oxidative addition reaction Rh(Me-amd)(CO)₂(g) + HI(g) → RhH(Me-amd)I(CO)₂(g), Me-amd: N,N'-dimethylacetamidinate | ωB97M-V//ωB97X-D3(BJ) | Eckart tunneling factor at the highest transition state (100 °C) 1 | Eckart tunneling factor at the highest transition state (200 °C) 1 | Eckart tunneling factor at the highest transition state (300 °C) 1 | Eckart tunneling factor at the highest transition state (400 °C) 1
α-cristobalite SiO₂(101) surface with 2.4 OSi(CH3)3 and 2.4 OH groups per nm², F atom (bonded to Ta) of intact adsorbed TaF5, surface coverage 0.61 nm⁻² | r²SCAN ΔSCF on r²SCAN+rVV10 geometries (remark: not checked against measurements; one of several forms of this termination) | core-level F 1s binding-energy shift (relative to F bonded to Ta in gaseous TaF5, a mean over 5 such atoms) -1.58 eV | initial-state part of the F 1s shift (relative to F bonded to Ta in gaseous TaF5, a mean over 5 such atoms) -0.62 eV | final-state (screening) part of the F 1s shift (relative to F bonded to Ta in gaseous TaF5, a mean over 5 such atoms) -0.96 eV
O(ads) on Mo(321) with an existing CO coverage of 9.0 nm⁻², simulation cell of 1.11 nm² in the surface plane | rev-vdW-DF2 (remark: this method missed its lab check on clean surfaces; the layer rearranges into a higher form than its reference, and a lower one may exist; the layer has a lower arrangement that the search missed; the search may have missed a lower arrangement of the layer) | formation energy (against H2O(g) and H2(g)) -1.42 eV
oxygen vacancy (V_O) in amorphous indium gallium zinc oxide with In:Ga:Zn = 4:1:1, structure 6, 174 atoms per cell, EF = EC, μ = ½E(O₂) | HSE06 (remark: a learned potential made the glass; not checked against measurements) | formation energy at the most stable site (charge +2) 1.41 eV
fluorinated α-Al2O3(0001), with 15.3 F per nm², reaction Al(dmae)2* + F* + Hdmae(g) → Al(dmae)3* + HF(g) (dmae = 2-dimethylaminoethoxide) at a top Al atom (originally bonded to 3 O and 3 F), 1.37 nm² cell | RPBE//r²SCAN+rVV10 (remark: not checked against measurements; a state may be metastable; crowded by its periodic images) | reaction energy of the ligand's uptake 2.00 eV
HCl-covered Ge(110):H (one H atop each top-layer Ge atom, 1.5 adsorbed HCl per nm²), removal of one surface atom as GeCl2(g), lateral cell area of 1.36 nm² | r²SCAN+rVV10 (remark: not checked against measurements; a rebuilt layer, which a real surface needn't reach; an upper bound) | removal energy (at the easiest site found, with any ligands taken from the surface) 3.70 eV
the reaction Ru(C6H6)(chd)* → Ru(C6H6)* + chd* on Ru(0001) precovered with 7.5 CO per nm², 1.59 nm² cell, chd: 1,3-cyclohexadiene | harmonic transition-state theory on rev-vdW-DF2 (remark: this method missed its lab check on clean surfaces' barriers; the barrier may be too high, as the path starts above the reactants' lowest state; the path may rise further; any barrier to entering the layer is left out; only an estimate, as no saddle converged; may be too fast, as any rise to the separated fragments isn't counted) | log10 of the reaction probability per collision from the gas (300 °C, if the layer doesn't block it) -6.4
V_Ga near the HfO₂/(0001)-oriented GaN interface, 4.2 Å into the GaN from interface 2, the N face, (000-1), of GaN against HfO2, at a site bonded to 4 N, Fermi level at the VBM of GaN, against α-Ga | r2SCAN (remark: one site in one model; not checked against measurements) | formation energy (charge 0) 7.41 eV | formation energy (charge -1) 8.30 eV | formation energy (charge -2) 9.43 eV | formation energy (charge -3) 10.97 eV
amorphous gallium-zinc oxide (1:5 Ga:Zn), Zn atom (with a share of the trapped electrons; neighbours O at 1.96, 1.98 and 2.23 Å; nearest metal Zn at 2.42 Å; 2.22 Å from the defect) at interstitial H (charge -1; as a hydroxyl; nearest metals Zn at 2.2 Å, Zn at 2.3 Å, Zn at 2.3 Å, Zn at 2.4 Å and Zn at 2.5 Å) | HSE06 ΔSCF on r²SCAN geometries (remark: not checked against measurements; a learned potential made the glass; it may ionize in a larger cell; metals trap two of the electrons, and in HSE06 such forms are almost never as stable as charge +1; without the cell's charged background, about 0.2 eV higher per unit of positive charge) | core-level Zn 2p binding-energy shift (relative to its element's mean in the defect-free film) -0.20 eV
fluorinated (111)-oriented slab of bixbyite In₂O₃ with 3.4 × 10¹⁴ fluorine atoms per cm², ligand transfer F* + GaCl3 → Cl* + GaFCl2, which hands Cl to a top In atom (originally bonded to 3 O and 3 F), lateral cell area of 1.78 nm² | rev-vdW-DF2//r²SCAN+rVV10 (remark: r2SCAN+rVV10 missed its lab check on barriers; a higher saddle may lie on the way; a more strongly bound state lies off this path; the reagent may bind far more strongly at the surface's O) | overall barrier (largest rise from any state to a later one, desorption included) 1.82 eV
protolytic elimination of HCl from RhCl₃ + CH₃SH to form Rh(CH₃S)Cl₂ in the gas phase | collision theory for hard spheres 5 Å across (remark: not checked against measurements; no saddle was found, and the real rate may be far lower; needs a change of spin, so may be far slower) | log10 of an upper bound on the rate constant in cm³ molecule⁻¹ s⁻¹ (100 °C, singlet path, high-pressure limit) -9.5 | log10 of an upper bound on the rate constant in cm³ molecule⁻¹ s⁻¹ (200 °C, singlet path, high-pressure limit) -9.4 | log10 of an upper bound on the rate constant in cm³ molecule⁻¹ s⁻¹ (300 °C, singlet path, high-pressure limit) -9.4 | log10 of an upper bound on the rate constant in cm³ molecule⁻¹ s⁻¹ (400 °C, singlet path, high-pressure limit) -9.3
Cu (space group Fm3̄m, cubic), ordered Rh-for-Cu substitution (1 per 16 Cu sites), neutral Cu₁₅Rh cell of space group Im-3m, uniaxial tension along [110], other stress components relaxed | r2SCAN | true tensile stress (at 10% tensile strain) 4.95 GPa